Computed values

| Formula | Case | Method | Remark | C_Q(¹⁷O) [MHz] | Electric field gradient asymmetry parameter |
|---|---|---|---|---|---|
| low-density non-crystalline InGaZnO4 (mass density 5.24 g/cm³) | O atom (bonded to 1 In, 1 Ga and 1 Zn; 3.71 Å from the defect) at an O vacancy holding one H (charge +1; as H on metal; the missing O was bonded to 1 In, 1 Ga and 1 Zn; nearest metals In at 2.1 Å, Zn at 2.4 Å, Ga at 3.3 Å, In at 3.5 Å and Zn at 3.7 Å) | r2SCAN | such values missed their lab check; a learned potential made the glass; includes a lasting rearrangement of the glass | 5.70 | 0.22 |